H interstitial in amorphous In-Ga-Sn-O (In:Ga:Sn = 4:1:1) by hybrid DFT (HSE06) (remark: a learned potential made the glass; probably too shallow; leaves out levels buried in the valence band) → σ of the occupied KS level of H over sites, charge -1 0.20 eV